Simulation summary

At the GFN1-xTB (tight binding) level, hexagonal W$_3$NbSe$_8$ [#187] shows a bulk modulus B$_0$ of 54 GPa.
At the PET-MAD-S 1.6 (machine-learned potential) level, Cs1 I4 Mg1 Rb1 [Cmcm, No. 63] shows a bulk modulus B$_0$ of 12 GPa.
At the PET-OMAD-S (machine-learned potential) level, orthorhombic OsTl$_2$ [#70] (remark: doubtful) shows a bulk modulus B$_0$ of 77 GPa.
According to PET-OMat-S (machine-learned potential), rhombohedral CuHfNS [#166] has a bulk modulus B$_0$ of 140 GPa.
At the SevenNet-0 (machine-learned potential) level, O4 Pd1 Pt1 Rb2 [Amm2, No. 38] shows a bulk modulus B$_0$ of 29 GPa.
According to PET-MAD-S 1.6 (machine-learned potential), hexagonal Nb$_4$PbGaC$_2$ [#187] has a bulk modulus B$_0$ of 151 GPa.
At the GGA-PBEsol level, cubic YWF$_6$ [#225] shows a bulk modulus B$_0$ of 94 GPa.
At the r²SCAN level, hexagonal KZnP [#187] (constrained to the RbZnP lattice) shows a bulk modulus B$_0$ of 31 GPa.
At the MACE-MPA-0 (machine-learned potential) level, tetragonal Cs$_2$TiWN$_4$ [#82] shows a bulk modulus B$_0$ of 64 GPa.
According to GGA-PBEsol, cubic LiIrNiGa [#216] has a bulk modulus B$_0$ of 174 GPa.
At the r²SCAN level, orthorhombic SiN [#58] shows a bulk modulus B$_0$ of 169 GPa.
At the PET-MAD-S 1.6 (machine-learned potential) level, triclinic Ta$_2$Ga$_3$ [#2] shows a bulk modulus B$_0$ of 130 GPa.
At the PET-OMat-S (machine-learned potential) level, tetragonal Co$_3$Mn$_2$Ru$_2$Ni [#115] shows a bulk modulus B$_0$ of 122 GPa.
According to HSEsol, trigonal ZrNbC$_2$ [#164] has a bulk modulus B$_0$ of 293 GPa.
At the r²SCAN level, cubic Li$_2$CdSn [#216] (constrained to the Li$_2$MgSn lattice) shows a bulk modulus B$_0$ of 42 GPa.
At the WC level, LiBC4N4 [P-43m] shows a bulk modulus B$_0$ of 29 GPa.
At the GGA-PBEsol level, hexagonal Mg$_3$AlN$_3$ [#194] shows a bulk modulus B$_0$ of 98 GPa.
According to SevenNet-l3i5 (machine-learned potential), tetragonal Co$_6$BSnPb [#131] has a bulk modulus B$_0$ of 158 GPa.
According to SevenNet-l3i5 (machine-learned potential), NiAg2CuSn4 [C2/m] has a bulk modulus B$_0$ of 63 GPa.
At the HISS level, tetragonal RhCo$_2$Pt$_2$Al$_5$ [#123] (remark: doubtful) shows a bulk modulus B$_0$ of 172 GPa.
According to HSE, cubic BeCu$_3$S$_4$ [#215] has a bulk modulus B$_0$ of 87 GPa.
At the SevenNet-0 (machine-learned potential) level, CaMgCo4 [F-43m] shows a bulk modulus B$_0$ of 99 GPa.
At the r²SCAN level, NbPt2Ni [I4/mmm] shows a bulk modulus B$_0$ of 262 GPa.
According to SevenNet-0 (machine-learned potential), orthorhombic BaCu$_2$Ga$_5$ [#71] has a bulk modulus B$_0$ of 60 GPa.
According to PET-OMat-S (machine-learned potential), zinc-blende SiGe [F-43m] has a bulk modulus B$_0$ of 72 GPa.
According to r²SCAN, cubic VCd$_3$ [#221] (constrained to the NbCd$_3$ lattice) has a bulk modulus B$_0$ of 76 GPa.
According to r²SCAN, tetragonal V$_2$NbCu$_3$ [#123] (constrained to the V$_2$NbIr$_3$ lattice) has a bulk modulus B$_0$ of 123 GPa.
At the PET-OMat-S (machine-learned potential) level, H6 Mn1 Rb3 [Fm-3m, No. 225] shows a bulk modulus B$_0$ of 21 GPa.
At the SevenNet-l3i5 (machine-learned potential) level, tetragonal LaSb$_2$O$_4$Cl [#123] shows a bulk modulus B$_0$ of 64 GPa.
According to MACE-MPA-0 (machine-learned potential), BaCaY2O8 [Cm] has a bulk modulus B$_0$ of 67 GPa.
According to r²SCAN, HfZr2Ni4Ge2Si2 [Immm] has a bulk modulus B$_0$ of 174 GPa.
At the r²SCAN level, monoclinic MnFePt$_3$Ni$_3$ [#12] shows a bulk modulus B$_0$ of 213 GPa.